First-principles data

Crystal  Symmetry  Functional  Energy of the lowest plasmon for the best-conducting or the mean polarisation [eV]
tetragonal ThBi4Te  No. 129  r²SCAN, for the best-conducting or the mean polarisation  15.37